Computed values

crystal; symmetry; case; functional; remark; surface energy [J/m²]
monoclinic Au6Ag2Zn3; C2/m; (100) facet, 9.2 Å thick film; HSE06 hybrid DFT; doubtful: it includes the strain energy of another functional's geometry; 1.01
tetragonal MgLaGa2Al; I-4m2; (100) facet, 4.3 Å thick film; HSE06 hybrid DFT; doubtful: it includes the strain energy of another functional's geometry; 1.06
NaGaAs; C2/m; (001) surface, 14.2 Å film; vdW-DF-C09; doubtful: it includes the strain energy of another functional's geometry; 0.34
tetragonal RhAg8; I4/mmm; (001) facet, 6.1 Å thick film; PET-OMAD-S (machine-learned potential); -; 1.29
trigonal SrCaZn2Sn2; P3m1; (11-20) facet, 7.0 Å thick film; vdW-DF2; doubtful: it includes the strain energy of another functional's geometry; 0.66
InAlPAs; Cm; (010) surface, 10.2 Å film; r2SCAN meta-GGA; -; 0.76
Mg5Y; P4/mmm; (101) surface, 13.3 Å film; HISS; doubtful: it includes the strain energy of another functional's geometry; 0.92
rhombohedral KRhSe2; R-3m; (11-20) facet, 9.6 Å thick film; HSE06 hybrid DFT; doubtful: it includes the strain energy of another functional's geometry; 0.67
tetragonal SrScPd2Al; I-4m2; (100) facet, 6.4 Å thick film; r2SCAN+D3(BJ)-ATM; -; 1.24
W2Si; Fddd; (010) surface, 8.4 Å film; r2SCAN+SOC; doubtful: it includes the strain energy of another functional's geometry; 2.74
tetragonal TiNbSb; P4/nmm; (100) facet, 8.8 Å thick film; PET-OMat-S (machine-learned potential); -; 1.58
monoclinic V10Mo; C2/m; (100) facet, 15.9 Å thick film; r2SCAN-L; doubtful: it includes the strain energy of another functional's geometry; 2.79
ScRhPtSn; I-4m2; (100) surface, 4.2 Å film; mBEEF; doubtful: it includes the strain energy of another functional's geometry; 1.33
monoclinic BaAsF; C2/m; (010) facet, 4.5 Å thick film; HSE06 hybrid DFT; doubtful: it includes the strain energy of another functional's geometry; 0.31
tetragonal PtNi5; P4/mmm; (110) facet, 7.3 Å thick film; r2SCAN+rVV10; doubtful: it includes the strain energy of another functional's geometry; 2.62
hexagonal IrCo2; P-6m2; (11-20) facet, 7.8 Å thick film; HSE06 hybrid DFT; "not the ground state; doubtful: it includes the strain energy of another functional's geometry"; 2.05